DFT results

[PBEsol] C4HfZr3 (space group No. 221), uniaxially strained by +2% along [111]: calculated band gap = 0.00 eV
[PBE] ScInO3 (space group R-3c): calculated band gap = 1.91 eV
[rSCAN] W2S3Se (space group P3m1), +0.5% biaxial strain in the (0001) plane: calculated band gap = 0.91 eV
[r2SCANh] wurtzite CdS: calculated band gap = 2.16 eV [measured: band gap 2.42 eV (wurtzite, at Γ)]
[HSE06] Au4InSb (space group No. 216), 2 GPa: calculated band gap = 0.00 eV
[LAK] B3InN4 (space group No. 44): calculated band gap = 0.28 eV
[HSE06] cubic perovskite AlLaO3, (001) in-plane biaxial strain of +0.75%: calculated band gap = 4.77 eV [measured: unstrained AlLaO3 (amorphous): band gap 5.6 eV]
[PBE] AlGaLi2O4 (space group No. 12): calculated band gap = 4.51 eV
[PBE] NiSi2 (space group Fm-3m), -2.4% uniaxial strain along [001]: calculated band gap = 0.00 eV
[PBEsol] Sn2Sr (space group No. 191), at the lattice parameters of SrGa2: calculated band gap = 0.00 eV
[WC] rhombohedral Cl3CsGe, (0001) in-plane biaxial strain of +1.5%: calculated band gap = 1.30 eV
[optB88-vdW] Ge3C (space group P63mc), +0.75% biaxial strain in the (0001) plane: calculated band gap = 0.00 eV
[HSE06@PBE] Hf3ZrO8 (space group Amm2), +1% uniaxial strain along [001]: calculated band gap = 6.46 eV
[LDA] W2Mo2S5Se3 (space group P3m1), +3.6% biaxial strain in the (0001) plane, other dimensions held: calculated band gap = 0.00 eV
[PBE] Mg5O8Zn3 (space group No. 160), (0001) in-plane biaxial strain of -0.5%: calculated band gap = 1.86 eV
[PBE] fluorite-type In2Pt, (001) in-plane biaxial strain of -2%: calculated band gap = 0.00 eV
[HSE06@PBE] O4SiSn (space group No. 166): calculated band gap = 4.48 eV
[PBEsol] FeMn2Ni (space group P4/mmm), on the lattice of FePt2Ni: calculated band gap = 0.00 eV
[LDA] AgScTe2 (space group P-4m2), at 1 GPa: calculated band gap = 1.25 eV
[HSE06@PBE] CdSnO2 (space group Pm): calculated band gap = 0.77 eV
[GW (G₀W₀@PBE)] rock-salt AgBr (space group Fm-3m): calculated band gap = 1.78 eV [measured: band gap 2.7 eV (indirect)]
[PBE] CuFOPb (space group No. 129): calculated band gap = 0.40 eV
[HSE06@PBE] MoWO6 (space group Amm2), +1.6% biaxial strain in the (001) plane, other dimensions held: calculated band gap = 2.90 eV
[WC] AlNi2W (space group No. 225): calculated band gap = 0.00 eV
[HSE06@PBE] AlInO3 (space group No. 155): calculated band gap = 4.17 eV
[PBEsol] AlAsGa3P3 (space group No. 8), uniaxially strained by +1.5% along [010]: calculated band gap = 1.26 eV
[PBE] F6HfRb2 (space group No. 164): calculated band gap = 7.11 eV
[GW (G₀W₀@PBE)] cinnabar-type HgTe: calculated band gap = 1.13 eV [measured: HgTe (F-43m): band gap 0.0 eV (300 K)]
[GW (G₀W₀@PBE)] 4H-CSi (space group No. 186), (0001) in-plane biaxial strain of +1.5%, no out-of-plane cell relaxation: calculated band gap = 3.03 eV [measured: unstrained CSi (4H, P63mc): band gap 3.25 eV (298 K)]
[HSE06@PBE] alpha-quartz O2Si (space group No. 154), (0001) in-plane biaxial strain of -2.4%: calculated band gap = 7.65 eV [measured: unstrained O2Si (α-quartz, P3121): band gap 8.9 eV]
[RPBE] Cd7Pb (space group No. 123): calculated band gap = 0.00 eV
[HSE06] tetragonal perovskite KNbO3, uniaxially strained by -2.25% along [110]: calculated band gap = 2.94 eV